[r2SCAN+rVV10] single Ir adatom at a close-packed step on the Ni(100) surface (remark: the adatom is metastable, as it's lower once it enters or rearranges the surface): energy at the step's foot relative to the terrace = -0.383 eV
[PBEsol] a single Al adatom at a B step (with a triangular microfacet), with Mn in every second site of its edge, of Al(111) (remark: the added element's arrangement is assumed): energy at the step's foot relative to the terrace = -0.979 eV
[RPBE] single Ti adatom at a close-packed step on the Rh(100) surface: energy at the step's foot relative to the terrace = -0.339 eV
[RPBE] a single Bi adatom at an A step (with a square microfacet) of Ag(111): energy at the step's foot relative to the terrace = -0.644 eV
[r2SCAN+rVV10] single Zr adatom at a close-packed step of fcc Co(100): energy at the step's foot relative to the terrace = -0.891 eV
[RPBE] single Ag adatom at an A step (with a square microfacet) of Ru(0001): energy at the step's foot relative to the terrace = -0.482 eV
[RPBE] single Bi adatom at an A step (with a square microfacet) of Cu(111): energy at the step's foot relative to the terrace = -0.693 eV
[PBEsol] single In adatom at a close-packed step on the Pt(100) surface: energy at the step's foot relative to the terrace = -0.226 eV